1. freestanding (001)-oriented antipolar Pbca HfO2 thin film with a thickness of 6 cation layers, planes indexed using lattice constants 10.0, 5.2, 5.0 Å, after adsorption of 2 H2O on each face of the 52 Å² cell: r²SCAN+rVV10 (remark: not checked against measurements; the bare film is only metastable; sensitive to the arrangement of H) change in ionisation energy from the bare film (from the bulk band edge, mean of both faces) -0.56 eV